* aqueous conversion of [Cu(C10H13N2O8)]⁻ (distorted octahedral, doublet, ligand bound by 2 amine N and 4 carboxyl O, protonated at carboxyl O) to [Cu(C10H13N2O8)(H2O)]⁻ (octahedral, doublet, ligand bound by 2 amine N and 3 carboxyl O, protonated at carboxyl O), balanced by liquid water; ligand, in any protonation state: ethylenediaminetetraacetate: PBE0-D3(BJ)/SMD//B3LYP-D4 with no outer waters (remark: not checked against measurements) Gibbs energy change under standard-state conditions at 25 °C 10.2 kJ mol⁻¹